r2SCAN ΔSCF on r2SCAN+rVV10 geometries predicts that an N atom (in C8H21N2Si; bonded to H, C and Si, and to Mo of the surface; one of 2 alike) of reacted SiH2(NHtBu)2 (split into C8H21N2Si (on Mo) and H (on Mo)) on clean Mo(110) (coverage 0.65 per nm²) (remark: its lab check passed, but had no case like this; other products may be lower) has a N 1s core-level binding energy relative to EF (calibrated against one experimental peak) of 398.60 eV.
HSE06//r2SCAN+rVV10 gives TiO₂-terminated tetragonal SrTiO₃(001), initially bare, with 5.0 O per nm² each replaced by 2 Cl (1.21 nm² cell) (remark: a rebuilt layer, which a real surface needn't reach) a highest occupied state of the slab's upper half relative to the vacuum level of -7.80 eV and a LUMO energy of the top half of the slab with respect to the vacuum level of -4.29 eV.